First-principles data

Q: What does r2SCAN on r2SCAN+rVV10 geometries give for a C atom (bonded to 3 H and C; one of 2 alike) of intact adsorbed iPrOH on pristine (0001) facet of α-phase Al2O3 (surface coverage 0.73 nm⁻²)?
A: The Bader effective charge of carbon in the ground state is 0.01 e, the C Bader charge (core-hole state, incl. hole charge) is -1.14 e, the ΔN_Bader of the adsorbate (core-hole state minus ground state, overestimates charge transfer) is 0.07 and the initial-state ΔBE(C 1s) range across like atoms (max − min) is 0.18 eV.

Q: What does r2SCAN on r2SCAN+rVV10 geometries give for a C atom (in C8H10ORu; bonded to O and Ru, and to 2 Ru of the surface) of reacted RuCpEt(CO)2 (split into C8H10ORu (on Ru) and CO (on Ru)) on clean Ru(0001) (surface coverage 0.99 nm⁻²) (remark: other products may be lower)?
A: The Bader effective charge of carbon in the ground state is 0.65 e, the C Bader charge (core-hole state, incl. hole charge) is -0.05 e and the ΔN_Bader of the adsorbate (core-hole state minus ground state, overestimates charge transfer) is 1.03.

Task: estimate the r2SCAN on r2SCAN+rVV10 geometries result for a C atom (in C4H8O; bonded to 2 H and 2 C; C-C 1.51 to 1.52 Å) of reacted butanal (inserted into a surface Si-O bond) on am-SiO2 with a surface OH concentration of 4.1 per nm² (surface coverage 0.69 nm⁻²) (remark: one small patch, and a learned potential made the glass; the surface is metastable, as it has a lower form; other products may be lower).
Answer: Bader effective charge of carbon in the ground state 0.04 e, C Bader charge (core-hole state, incl. hole charge) -1.07 e and ΔN_Bader of the adsorbate (core-hole state minus ground state, overestimates charge transfer) 0.17

Task: estimate the r2SCAN on r2SCAN+rVV10 geometries result for a C atom (in C2H3O2; bonded to 3 H and C) of reacted acetic acid (split into C2H3O2 (on Hf) and H (on O)) on bare monoclinic HfO2(-111) (coverage 0.76 per nm²) (remark: other products may be lower).
Answer: Bader effective charge of carbon in the ground state -0.01 e, C Bader charge (core-hole state, incl. hole charge) -1.12 e and ΔN_Bader of the adsorbate (core-hole state minus ground state, overestimates charge transfer) 0.15

Task: estimate the r2SCAN on r2SCAN+rVV10 geometries result for a C atom (bonded to 3 H and O) of intact adsorbed SiMe3(OMe) on Ir(111)-(2×2) with 0.25 ML of O in fcc sites (surface coverage 0.98 nm⁻²) (remark: a bond of the surface opens).
Answer: Bader effective charge of carbon in the ground state 0.41 e, C Bader charge (core-hole state, incl. hole charge) -0.59 e and ΔN_Bader of the adsorbate (core-hole state minus ground state, overestimates charge transfer) 0.34

Task: estimate the r2SCAN on r2SCAN+rVV10 geometries result for a C atom (in C5H9N2, which has no bond to the surface; bonded to H, C and N; one of 2 alike) of reacted 1,3-dimethylimidazol-2-ylidene (turned into C5H9N2 (with H from the slab, with no bond to the surface)) on Si(100)-(2×1) with every dimer capped by one OH and one H, the OH groups aligned on one side of the row (surface coverage 0.85 nm⁻²) (remark: other products may be lower; less sure, as electrons probably drifted into a level that the hole pulls down).
Answer: C Bader charge (core-hole state, incl. hole charge) -0.78 e and ΔN_Bader of the adsorbate (core-hole state minus ground state, overestimates charge transfer) 0.11

Task: estimate the r2SCAN on r2SCAN+rVV10 geometries result for a C atom (in C2H4O; bonded to H, O and C, and to N of the surface) of reacted MeCHO (inserted into a surface Si-N bond) on a-Si3N4 with 4.3 NH2/nm² and 4.3 NH/nm² (surface coverage 0.86 nm⁻²) (remark: one small patch, and a learned potential made the glass; the surface is metastable, as it has a lower form; other products may be lower).
Answer: Bader effective charge of carbon in the ground state 0.92 e, C Bader charge (core-hole state, incl. hole charge) -0.26 e and ΔN_Bader of the adsorbate (core-hole state minus ground state, overestimates charge transfer) 0.74

Q: What does r2SCAN on r2SCAN+rVV10 geometries give for a C atom (bonded to O and W; one of 3 alike) of intact adsorbed W(CO)6 on clean Mo(110) (surface coverage 0.89 nm⁻²) (remark: partly dissociated, with a bond stretched by over 18%)?
A: The Bader effective charge of carbon in the ground state is 0.90 e, the C Bader charge (core-hole state, incl. hole charge) is 0.24 e, the ΔN_Bader of the adsorbate (core-hole state minus ground state, overestimates charge transfer) is 0.93 and the initial-state ΔBE(C 1s) range across like atoms (max − min) is 0.22 eV.

Task: estimate the r2SCAN on r2SCAN+rVV10 geometries result for a C atom (bonded to 3 H and C; one of 3 alike) of intact adsorbed AlEt3 on TiN(111), with a full layer of O in the places of the next N, and H on one O in three (coverage 1.08 per nm²) (remark: an idealized termination).
Answer: Bader effective charge of carbon in the ground state -0.01 e